Within ωB97M-V//ωB97X-D3(BJ), the gas-phase dissociation WCl5(py)⁻ → WCl4(py)⁻ + Cl (py: pyridine) (remark: not checked against measurements) is found to have a fragmentation energy at 0 K of 3.89 eV.
diamond(111), with one H on each top C atom, after adsorbing 9.1 O per nm² (A = 0.88 nm² per surface cell) was studied in r²SCAN+rVV10 (remark: this method missed its lab check on level shifts), where its vacuum-level shift ΔE_vac from the unmodified surface, with the slab-interior potential as reference equals 1.20 eV.
the gas-phase dissociative electron attachment e⁻ + CoCp(chd) → CoCp⁻ + chd (chd: 1,3-cyclohexadiene) was studied in r²SCAN-D4//ωB97X-D3(BJ) (remark: not checked against measurements; a structure keeps a stray imaginary mode), where its E_th (thermochemical, 0 K) equals 2.22 eV.
an O vacancy with added NH near the interface of amorphous Al2O3 on β-Ga2O3(-201) (in the amorphous Al2O3, 1.1 Å away from interface 1) was studied in TASK (remark: one site in one model; shallow levels aren't counted; the passivant doesn't stay bonded at the defect; includes a wider rearrangement of the stack; a charge that is stable in HSE06 wasn't tried in r2SCAN), where its thermodynamically stable charge state with Fermi level at the valence band edge of β-Ga2O3 equals 3 e and its thermodynamically stable charge state with Fermi level at the conduction band edge of β-Ga2O3 equals 0.00 e.
Within LAK on r²SCAN geometries, Ta_Ge-doped rutile-type GeO2 (P42/mnm) at 2.08% Ge-site occupancy (7.5×10^20 cm^-3) (neutral dopants on a regular lattice, r2SCAN cell of the dopant-free crystal, SOC off) (remark: not checked against measurements; dopant states pin the Fermi level, so the carrier count is an estimate) is found to have a ΔE_VBM (doped minus undoped, host cores aligned) of -0.012 eV, a Bloch character retained by the valence band edge of 100 %, a Ta share of the VB edge of 0.0 %, a valence band edge spin splitting (minority minus majority) of 0.000 eV, a doping-induced conduction band edge shift (aligned at the host cores) of 0.086 eV and a CBM spectral weight of 86 %.
An In atom (bonded to 5 O; to 6 O without the defect; 2.27 Å from the defect) at an O vacancy (charge +2; the missing O was bonded to 2 In and 1 Ga; nearest metals In at 1.9 Å, In at 2.3 Å, Ga at 2.6 Å, Ga at 3.1 Å and In at 3.2 Å) in In-Ga-O in the amorphous phase (In:Ga at. ratio 1:1) was studied in r²SCAN (remark: not checked against measurements; a learned potential made the glass; without the cell's charged background, about 0.2 eV higher per unit of positive charge; with the core hole its sign may differ), where its In 1s binding energy shift in the initial-state approximation, relative to the In mean in the pristine film equals 0.59 eV and its ΔE_B(In 1s, initial state) with respect to the same site in the defect-free cell equals 0.29 eV.
An ordered monolayer of the phosphonic acid C6H6F9O3P (R-PO(OH)2 → RPO3H* + ½ H2, R = 1H,1H,2H,2H-perfluorohexyl) on bare TiN(100) was studied in r²SCAN+rVV10 on rev-vdW-DF2 geometries (remark: this kind of calculation missed its lab check), where its energetically most favorable coverage on a per-molecule basis (out of 2.8, 3.2 and 3.74) equals 3.74 molecules/nm².
A substitutional Ca impurity at the Al site (Ca_Al) in ordered Ga0.125Al0.875N in Cm (ordered compound, not a random alloy, Wyckoff site 2a, 4 × N at d_avg = 1.90 Å) was studied in DD-RSH-CAM, where its shortest Ca–N separation, defect charge +2 equals 2.20 Å, its magnitude of the Ca displacement from its lattice site for defect charge +2 equals 0.15 Å, its shortest Ca–N separation, defect charge +1 equals 2.18 Å, its magnitude of the Ca displacement from its lattice site for defect charge +1 equals 0.15 Å, its shortest Ca–N separation, defect charge 0 equals 2.18 Å and its magnitude of the Ca displacement from its lattice site for defect charge 0 equals 0.12 Å.